r2SCAN meta-GGA predicts that intermetallic MnNiZn$_2$ (I4/mmm, tetragonal) (pressurized to 3 GPa) has a compression modulus of 138 GPa.
HSE06 hybrid DFT predicts that dolomite-type MgCdC$_2$O$_6$ (remark: doubtful: it includes the strain energy of another functional's geometry) has a formation energy from the elements of -1.80 eV/atom.
PET-MAD-S 1.6 (machine-learned potential) predicts that Sn$_2$Mg$_2$P$_3$As (C2, monoclinic) has a Hill shear modulus of 24.63 GPa, an E$_{Hill}$ of 64.53 GPa, a Poisson's ratio (Hill) of 0.310, a longitudinal sound speed in the polycrystalline material of 4.951 km/s, a transverse sound velocity v$_t$ of the polycrystalline aggregate of 2.598 km/s and an elastic Debye temperature θ$_D$ of 292.7 K.
PET-OMAD-S (machine-learned potential) predicts that Mg3Y4Sn (R-3m) (-2.4% uniaxial strain along [11-20], other dimensions held) has an E$_{strained}$ − E$_{unstrained}$ of 4.489 meV atom⁻¹ and a uniaxial tensile stress (negative in compression) of -2.366 GPa.